Simulation summary

1. tetragonal YPdBi2(1 0 0) slab (space group P4/nmm, no. 129), 6.9 Å thick layer: vdW-DF3-opt2 (remark: doubtful) average DOS within approximately ±0.2 eV of the Fermi level 0.696 states/eV per atom
2. Pt8PdAl2 (space group C2/m), (001) surface, 5.9 Å film: r2SCAN+SOC average DOS within approximately ±0.2 eV of the Fermi level 0.795 states/eV per atom
3. Zr3Ni2Si4 (space group C2/m), (010) surface, 7.8 Å film: r2SCAN+rVV10 average DOS within approximately ±0.2 eV of the Fermi level 0.446 states/eV per atom
4. tetragonal Rh8Co (space group I4/mmm, no. 139): PBEsol (remark: not the ground state) average DOS within approximately ±0.2 eV of the Fermi level 1.407 states/eV per atom, spin polarisation near the Fermi level 8.28 %, maximum local spin moment 1.185 Bohr magnetons
5. NiCu3, (001) film, film thickness ca. 13 Å, Miller–Bravais indices {10-10} in the underlying hexagonal lattice: r2SCAN average DOS within approximately ±0.2 eV of the Fermi level 0.413 states/eV per atom
6. Zr2RuPd (space group P4/mmm), (110) surface, 9.1 Å film: r2SCAN average DOS within approximately ±0.2 eV of the Fermi level 0.785 states/eV per atom
7. Zr3N2 (space group Immm): r2SCAN+SOC average DOS within approximately ±0.2 eV of the Fermi level 0.400 states/eV per atom
8. orthorhombic VPt2Pd6(1 0 0) slab (space group Fmmm, no. 69), 5.8 Å thick layer: PBEsol average DOS within approximately ±0.2 eV of the Fermi level 1.128 states/eV per atom
9. tetragonal ScZrRuCo(1 1 0) slab (space group P4mm, no. 99), 9.0 Å thick layer: PBEsol average DOS within approximately ±0.2 eV of the Fermi level 0.892 states/eV per atom
10. orthorhombic PdCrO4(0 1 0) slab (space group Cmmm, no. 65), 9.5 Å thick layer: TM average DOS within approximately ±0.2 eV of the Fermi level 0.519 states/eV per atom, spin polarisation near the Fermi level 74.29 %, maximum local spin moment 1.646 Bohr magnetons
11. tetragonal RhNi2Zn3(1 0 1) slab (space group P4/mmm, no. 123), 11.0 Å thick layer: HSE06 average DOS within approximately ±0.2 eV of the Fermi level 0.332 states/eV per atom
12. TiZnGa (space group P-6m2): HSE06 average DOS within approximately ±0.2 eV of the Fermi level 0.292 states/eV per atom, mean Fermi speed 4.814 10⁵ m/s